With transition-state theory on rev-vdW-DF2//r²SCAN+rVV10 (no better than guessing on published processes), we obtain for the initial uptake of tricarbonyl(trimethylenemethane)ruthenium after the inhibitor 1,3-dimethylimidazol-2-ylidene (100 Pa; a full layer wherever it stays) on pristine Ru(0001) against a methylated amorphous SiO2 model of SiOCH bearing 2.8 Si-CH3 and 1.4 OH groups per nm² (precursor partial pressure 10 Pa) (remark: this method missed its lab check on sticking probabilities; first steps on ideal surfaces, not a film's selectivity; one patch of a glass that a learned potential made; the slab may have a lower form; this approach missed its lab check on selectivity; uptake on Ru(0001) may be too low; uptake on SiOCH may be too low) a log10 of the uptake rate on Ru(0001) over that on SiOCH (150 °C) of -38.8.